Calculated properties

Task: estimate the r2SCAN result for rhombohedral La2 Mg9 Sr1 [R-3m].
Answer: width of hyperbolic range 0.00 eV and mean interband ε2 from 800 to 2500 nm 43

Task: estimate the r2SCAN result for Li2CuP [P63/mmc].
Answer: width of hyperbolic range 0.12 eV and mean interband ε2 from 800 to 2500 nm 0.07

Q: What does r2SCAN+rVV10 give for monoclinic Se2 Y4 Zn1 [C2/m]?
A: The width of hyperbolic range is 0.00 eV and the mean interband ε2 from 800 to 2500 nm is 23.

Task: estimate the r2SCAN result for Ca2CuZn [P4/mmm].
Answer: width of hyperbolic range 0.00 eV and mean interband ε2 from 800 to 2500 nm 7.6

Q: What does r2SCAN+U give for monoclinic O13 V6 [C2/m]?
A: The width of hyperbolic range is 0.41 eV and the mean interband ε2 from 800 to 2500 nm is 3.9.

Task: estimate the r2SCAN result for Nb3V2W4 [P-3m1].
Answer: width of hyperbolic range 0.00 eV and mean interband ε2 from 800 to 2500 nm 38

Q: What does r2SCAN give for orthorhombic Nb1 Ta6 W5 [Immm]?
A: The width of hyperbolic range is 0.00 eV and the mean interband ε2 from 800 to 2500 nm is 18.

Q: What does r2SCAN give for tetragonal Mg5 Pd1 Pt4 [P4/mmm]?
A: The width of hyperbolic range is 0.00 eV and the mean interband ε2 from 800 to 2500 nm is 22.

Task: estimate the r2SCAN result for orthorhombic Al5 Pd3 Y2 [Ibam].
Answer: width of hyperbolic range 0.00 eV and mean interband ε2 from 800 to 2500 nm 42

Q: What does r2SCAN give for tetragonal Ag4 Al3 Ca2 Zn1 [P-4m2]?
A: The width of hyperbolic range is 0.00 eV and the mean interband ε2 from 800 to 2500 nm is 32.

Task: estimate the r2SCAN result for tetragonal Al4 Ga3 Sr1 [P4/mmm].
Answer: width of hyperbolic range 0.00 eV and mean interband ε2 from 800 to 2500 nm 32

Q: What does r2SCAN give for tetragonal Ag2 In1 La3 [P4/mmm]?
A: The width of hyperbolic range is 0.00 eV and the mean interband ε2 from 800 to 2500 nm is 33.